DD-PBE0 on HSE06 geometries run on m-HfO2, Zr-for-Hf substitution paired with a Mg-for-Hf substitution (Zr_Hf–Mg_Hf), charge -1, spin 1/2, about C1 symmetry, nucleus: O with 3 Hf at 2.04 to 2.18 Å, 2.71 Å from the atom with the most spin (remark: this charge is never the stable one) finished: ¹⁷O A_iso = -10.2 MHz, anisotropic ¹⁷O hyperfine coupling constant b (A∥ = a + 2b) = -8.59 MHz, Voronoi spin population of the atom = 0.048 electrons
DD-PBE0 on HSE06 geometries run on baddeleyite (ZrO2), Ni-for-Zr substitution (Ni_Zr), charge +2, spin 1, about C1 symmetry, nucleus: O with 3 Zr at 2.15 to 2.23 Å, 2.57 Å from the atom with the most spin (remark: a lower, rearranged state exists) finished: ¹⁷O A_iso = -22.9 MHz, anisotropic ¹⁷O hyperfine coupling constant b (A∥ = a + 2b) = -59.5 MHz, ¹⁷O quadrupole coupling constant = -12.6 MHz, Voronoi spin population of the atom = 0.767 electrons
HSE06 run on alpha-Al2O3 in R-3c, Ta on Al's site, charge +1, spin 1/2, about C1 symmetry, nucleus: O with 3 Al at 1.85 to 1.99 Å and 1 Ta at 2.01 Å, 2.01 Å from the atom with the most spin finished: ¹⁷O A_iso = 0.32 MHz, anisotropic ¹⁷O hyperfine coupling constant b (A∥ = a + 2b) = -7.43 MHz, ¹⁷O quadrupole coupling constant = 2.65 MHz, quadrupole asymmetry parameter = 0.81, Voronoi spin population of the atom = 0.068 electrons, integrated p spin density inside the atomic PAW sphere = 0.019 electrons
r2SCAN on HSE06 geometries run on ordered Hf0.5Zr0.5O2 in Pc, no. 7, Sc-for-Hf substitution paired with a N-for-O substitution (Sc_Hf–N_O), polar orthorhombic phase, Hf and Zr in alternate (001) planes, charge +3, spin 1/2, on the O site with 2 Hf and 1 Zr at a mean 2.11 Å, about C1 symmetry, nucleus: O with 1 N at 1.34 Å, 1 Sc at 2.14 Å, 1 Zr at 2.37 Å and 1 Hf at 2.85 Å, 1.34 Å from the atom with the most spin (remark: in a test radical the isotropic part was over 25% off the all-electron value) finished: ¹⁷O A_iso = -28.7 MHz, anisotropic ¹⁷O hyperfine coupling constant b (A∥ = a + 2b) = -34.8 MHz